Calculated properties

otherwise H-passivated Si(001)-(2×1) surface, band of the twist of SiH2 bonded to Cl and Ge (one mode per cell) at the reacting site after the step SiH2Cl2(g) → SiH2Cl* + Cl* (at neighbouring atoms of two dimers in one row (bare Ge and bare Ge)), cell area 2.4 nm² by rev-vdW-DF2 (remark: the product may have lower forms) → harmonic wavenumber 675 cm-1
hydroxylated α-cristobalite SiO2(101) (single silanols, 4.9 OH/nm²), band of the antisymmetric Hf-O stretch of O bonded to two Hf (mixed with the motion of the slab's own bonds; one mode per cell) at the reacting site after the step Hf-O-H* + HfCl4 → Hf-O-HfCl3* + HCl (earlier: HfCl4 binds at O-H and loses Cl as HCl, then H2O replaces the grafted group's Cl with OH, releasing HCl (three times)), cell area 1.6 nm² by DFT-PBEsol (remark: such values missed their lab check in r2SCAN+rVV10; the product may have lower forms; less sure, as it couples to atoms that were held) → harmonic wavenumber 681 cm-1